We ran DFT-HSE06 on tetragonal TiCo$_{2}$Ni [P4/mmm] (remark: doubtful: it includes the strain energy of another functional's geometry) and found that its formation energy is -0.34 eV/atom.